Within GGA-PBEsol, the (110) surface of LaAgInGa [F-43m] (5.0 Å film) is found to have an EA of 3.40 eV.

A sheet of α-ZrI2 [P21/m] (1 layer) was studied in rVV10, where its EA equals 3.87 eV.

Ni5Cu [P4/mmm] was studied in r²SCAN, where its net spin moment equals 0.57 Bohr magnetons per atom.

GaZn2AgTe4 [No. 6] was studied in HSE, where its atomic volume equals 30.3 Å³/atom.

Within HSE, the Cl_O defect (site 3 of 3) in Ca3SiO5 [No. 186] (sublattice concentration 1/20) is found to have a calculated width of the largest electronic gap close to EF of 2.157 eV, a calculated E_gap (HOMO-LUMO) of 2.157 eV, a total magnetization of the cell of 1 μB and a maximum spin magnetic moment on a single atom of 0.069 μB.

Within r²SCAN, the neutral V_Cl defect (site 2 of 3) in SnCl2 [No. 12] (27-site supercell) is found to have a total magnetization of the cell of 1 μB and a maximum spin magnetic moment on a single atom of 0.256 μB.

The neutral Cu_i defect in GeSi13 [No. 146] (28-site supercell) was studied in r²SCAN, where its largest atomic shift in the host crystal equals 0.070 Å.

Within SevenNet-l3i5 (machine-learned potential), AuAg3La4 [No. 6] is found to have a transverse wave speed cT in a polycrystalline solid of 1.090 km s⁻¹ and a Debye temperature derived from elastic moduli of 119.9 K.

the Zr5Mg4 (100) surface [No. 139] (d_slab = 9.4 Å) was studied in r²SCAN, where its vacuum work function equals 3.36 eV.

the NiPdF6 (11-20) surface [No. 148] (d_slab = 7.4 Å) was studied in r²SCAN, where its surface energy σ equals 0.88 J/m².

Ga3In3Cu2P4S4 [No. 23] was studied in PET-OMAD-S (machine-learned potential), where its compression modulus equals 73 GPa.

Within HSE, the Hf_Sc defect (6-fold site) in Sc8C3NS3 [No. 166] (sublattice concentration 1/16) is found to have a ΔE_sub of 0.14 eV.